{"formula": "trigonal Ni2CuIn2(11-20) slab", "sg": "P3m1, no. 156", "case": "8.4-Å-thick slab", "xc": "DFT-LDA", "density of states within about 0.2 eV of the Fermi energy [states/eV per atom]": 0.635}
{"formula": "tetragonal NbAu", "sg": "P4/mmm, no. 123", "xc": "hybrid DFT (HSE06)", "density of states within about 0.2 eV of the Fermi energy [states/eV per atom]": 0.501, "average vF [10⁵ m/s]": 8.291}
{"formula": "Nb4AlB", "sg": "P4/mcc", "case": "(101) surface, 3.9 Å film", "xc": "DFT (PBEsol)", "density of states within about 0.2 eV of the Fermi energy [states/eV per atom]": 0.805}
{"formula": "tetragonal MnCoSn4(100) slab", "sg": "I422, no. 97", "case": "12.9-Å-thick slab", "xc": "DFT-LDA", "density of states within about 0.2 eV of the Fermi energy [states/eV per atom]": 0.653, "degree of spin polarisation around EF [%]": -28.46, "maximum spin magnetic moment on a single atom [Bohr magnetons]": 2.869}
{"formula": "trigonal ZrNb3Al2C2", "sg": "P3m1, no. 156", "xc": "DFT (r2SCAN)", "density of states within about 0.2 eV of the Fermi energy [states/eV per atom]": 0.385}
{"formula": "LaAuZn2Ge", "sg": "I4mm", "case": "(100) surface, 6.3 Å film", "xc": "r²SCAN+SOC", "density of states within about 0.2 eV of the Fermi energy [states/eV per atom]": 0.479}
{"formula": "AuCu2Zn", "case": "(100) surface slab, approx. thickness 8 Å, Hg instead of the outermost Au", "xc": "vdW-DF-cx", "remark": "doubtful", "density of states within about 0.2 eV of the Fermi energy [states/eV per atom]": 0.264}
{"formula": "orthorhombic Pd3CuZn(001) slab", "sg": "Cmcm, no. 63", "case": "4.0-Å-thick slab", "xc": "r²SCAN+SOC", "density of states within about 0.2 eV of the Fermi energy [states/eV per atom]": 0.598}
{"formula": "Sc2Zn2Sn", "sg": "P4/mbm", "xc": "DFT-LDA", "remark": "doubtful", "density of states within about 0.2 eV of the Fermi energy [states/eV per atom]": 0.508}
{"formula": "tetragonal HfTi2C2N(110) slab", "sg": "I4mm, no. 107", "case": "8.8-Å-thick slab", "xc": "optB88-vdW", "density of states within about 0.2 eV of the Fermi energy [states/eV per atom]": 0.242}
{"formula": "orthorhombic NiAgIn2", "sg": "Imm2, no. 44", "xc": "optB86b-vdW", "density of states within about 0.2 eV of the Fermi energy [states/eV per atom]": 0.444, "average vF [10⁵ m/s]": 7.308}
{"formula": "trigonal Pd2TeSe6", "sg": "P-31m, no. 162", "xc": "hybrid DFT (HSE06)", "density of states within about 0.2 eV of the Fermi energy [states/eV per atom]": 0.348}
{"formula": "Zr2RuZn", "sg": "P4/mmm", "case": "(110) surface, 6.9 Å film", "xc": "TASK", "density of states within about 0.2 eV of the Fermi energy [states/eV per atom]": 0.594}
{"formula": "VMnFeCo", "sg": "F-43m", "case": "(110) surface, 6.0 Å film", "xc": "DFT (r2SCAN)", "remark": "doubtful", "density of states within about 0.2 eV of the Fermi energy [states/eV per atom]": 0.516, "degree of spin polarisation around EF [%]": -28.85, "maximum spin magnetic moment on a single atom [Bohr magnetons]": 3.594}
{"formula": "hexagonal FeGe(10-11) slab", "sg": "P6/mmm, no. 191", "case": "4.8-Å-thick slab", "xc": "hybrid DFT (HSE06)", "density of states within about 0.2 eV of the Fermi energy [states/eV per atom]": 0.258, "degree of spin polarisation around EF [%]": -19.48, "maximum spin magnetic moment on a single atom [Bohr magnetons]": 2.742}
{"formula": "orthorhombic Ba2TaAs3(100) slab", "sg": "Cmcm, no. 63", "case": "19.2-Å-thick slab", "xc": "hybrid DFT (HSE06)", "remark": "doubtful", "density of states within about 0.2 eV of the Fermi energy [states/eV per atom]": 0.239}
{"formula": "tetragonal Au2GaSb(110) slab", "sg": "I-42d, no. 122", "case": "11.2-Å-thick slab", "xc": "DFT-LDA", "density of states within about 0.2 eV of the Fermi energy [states/eV per atom]": 0.386}
{"formula": "tetragonal Ca3Cu2O4Br2", "sg": "I4/mmm, no. 139", "case": "two-dimensional (2D) nanosheet, 2-layer slab", "xc": "rVV10", "density of states within about 0.2 eV of the Fermi energy [states/eV per atom]": 0.152}
{"formula": "tetragonal Pd2Cu(101) slab", "sg": "I4/mmm, no. 139", "case": "13.2-Å-thick slab", "xc": "hybrid DFT (HSE06)", "density of states within about 0.2 eV of the Fermi energy [states/eV per atom]": 0.505}
{"formula": "Ag2RhBr6", "sg": "P-31m", "xc": "mBEEF", "density of states within about 0.2 eV of the Fermi energy [states/eV per atom]": 0.995}
{"formula": "cubic BaSrPdAg(110) slab", "sg": "F-43m, no. 216", "case": "16.2-Å-thick slab", "xc": "MS1", "density of states within about 0.2 eV of the Fermi energy [states/eV per atom]": 0.668}
{"formula": "tetragonal NbSn2", "sg": "I4/mcm, no. 140", "xc": "DFT (PBEsol)", "density of states within about 0.2 eV of the Fermi energy [states/eV per atom]": 0.623}
{"formula": "D019 La3Al", "xc": "DFT (r2SCAN)", "density of states within about 0.2 eV of the Fermi energy [states/eV per atom]": 1.079}
{"formula": "orthorhombic ZrAuAl2(010) slab", "sg": "Cmcm, no. 63", "case": "15.3-Å-thick slab", "xc": "DFT (r2SCAN)", "density of states within about 0.2 eV of the Fermi energy [states/eV per atom]": 0.576}
{"formula": "monoclinic Ir3Se2Te4(100) slab", "sg": "C2/m, no. 12", "case": "9.7-Å-thick slab", "xc": "hybrid DFT (HSE06)", "density of states within about 0.2 eV of the Fermi energy [states/eV per atom]": 0.384}
{"formula": "orthorhombic LaPdSn2(001) slab", "sg": "Cmcm, no. 63", "case": "9.3-Å-thick slab", "xc": "rMS-RPBEl", "density of states within about 0.2 eV of the Fermi energy [states/eV per atom]": 0.547}
{"formula": "Hf2Pt3Pd", "case": "(110) surface slab, approx. thickness 7 Å, Ni instead of the outermost Pd", "xc": "DFT (r2SCAN)", "density of states within about 0.2 eV of the Fermi energy [states/eV per atom]": 0.494}
{"formula": "monoclinic Rh3Pt7(100) slab", "sg": "C2/m, no. 12", "case": "20.6-Å-thick slab", "xc": "DFT (PBEsol)", "density of states within about 0.2 eV of the Fermi energy [states/eV per atom]": 1.848}
{"formula": "monoclinic Zr3CoBi(100) slab", "sg": "P21/m, no. 11", "case": "13.5-Å-thick slab", "xc": "DFT (PBEsol)", "density of states within about 0.2 eV of the Fermi energy [states/eV per atom]": 0.938}
{"formula": "CaIrO3", "case": "(001) surface slab, approx. thickness 10 Å, S instead of the outermost O", "xc": "DFT (r2SCAN)", "density of states within about 0.2 eV of the Fermi energy [states/eV per atom]": 0.268, "degree of spin polarisation around EF [%]": -34.93, "maximum spin magnetic moment on a single atom [Bohr magnetons]": 0.546}
{"formula": "tetragonal ZrAu(110) slab", "sg": "P4/mmm, no. 123", "case": "10.7-Å-thick slab", "xc": "DFT (PBEsol)", "density of states within about 0.2 eV of the Fermi energy [states/eV per atom]": 1.218}
{"formula": "hexagonal Sc2FeCo3(10-10) slab", "sg": "P63/mmc, no. 194", "case": "8.4-Å-thick slab", "xc": "DFT (PBEsol)", "density of states within about 0.2 eV of the Fermi energy [states/eV per atom]": 1.212, "degree of spin polarisation around EF [%]": -48.49, "maximum spin magnetic moment on a single atom [Bohr magnetons]": 2.063}